Formula & Case & Theory & Remark & ¹⁷O quadrupole coupling C_Q (eQV_zz/h) [MHz] & EFG asymmetry parameter η \\
\hline
low-density amorphous InGaZnO$_{4}$ (4.75 g/cm³) & O atom (bonded to 1 In, 1 Ga and 1 Zn; to 2 Ga and 1 Zn without the defect; 2.97 Å from the defect) at interstitial H (charge -1; as a hydroxyl; nearest metals Ga at 2.4 Å, Zn at 2.6 Å, In at 2.6 Å, Ga at 3.0 Å and Ga at 3.1 Å) & r2SCAN & such values missed their lab check; a learned potential made the glass; metals trap two of the electrons, and in HSE06 such forms are almost never as stable as charge +1; includes a lasting rearrangement of the glass & 4.32 & 0.82 \\